{"compound": "the gas-phase ion-pair formation e⁻ + GeH2(NH3) → GeH(NH3)⁺ + H⁻ + e⁻", "method": "r2SCAN-D4//ωB97X-D3(BJ)", "remark": "not checked against measurements", "thermochemical threshold energy at 0 K [eV]": 8.74}
{"compound": "reaction Ru(dmbd)(CO)3* + O* → Ru(CO)3* + CH3C(CH2)C(CH2)(CH3)O* on Ru(0001) precovered with 7.5 O per nm²", "system": "1.59 nm² cell, dmbd: 2,3-dimethylbutadiene", "method": "r2SCAN+rVV10//rev-vdW-DF2", "remark": "the same calculation in rev-vdW-DF2 missed its lab check on clean surfaces' barriers; the barrier may be too high, as the path starts above the reactants' lowest state; only an estimate, as no saddle converged; the clean surface's cell may differ in width; the clean surface's value is doubtful", "energy of the transition state less that on the clean surface, both relative to the gas [eV]": 2.53}
{"compound": "silicon (001) (clean, 2x1 reconstruction)", "system": "band of the Si-H stretch of SiH3 bonded to Si (the lower in wavenumber of 2 such; one mode per cell) at the reacting site after the step Si2H6(g) → Si2H5* + H* (at the two atoms of one dimer (bare Si and bare C)), 2.4 nm² supercell", "method": "rev-vdW-DF2", "remark": "the product may have lower forms", "harmonic wavenumber [cm-1]": 2005}
{"compound": "electron-attachment-induced fragmentation of vapor-phase GeHF3 into GeF3⁻ and neutral H", "method": "r2SCAN-D4//ωB97X-D3(BJ)", "remark": "not checked against measurements", "thermochemical threshold energy at 0 K [eV]": -0.15}